Calculated properties

Fe1 Li1 O8 S2 (C2/m, No. 12), under 4 GPa pressure; PBEsol0; theoretical energy gap 3.7 eV